According to DFT (r2SCAN), a Zn atom (bonded to 5 O; 3.49 Å from the defect) at interstitial H (charge -1; as a hydroxyl; nearest metals Ga at 2.4 Å, In at 2.5 Å, Zn at 2.5 Å, In at 2.8 Å and In at 2.8 Å) in non-crystalline InGaZnO<sub>4</sub> formed by cooling at 270 kelvin per picosecond (remark: not checked against measurements; a learned potential made the glass; metals trap two of the electrons, and in HSE06 such forms are almost never as stable as charge +1; includes a lasting rearrangement of the glass; without the cell's charged background, about 0.2 eV higher per unit of positive charge; with the core hole its sign may differ) has an initial-state zinc 1s core-electron binding energy minus its mean value in the film without defects of 0.06 eV and a Zn 1s binding energy shift without final-state effects, relative to the same atom in the absence of the defect of -0.35 eV.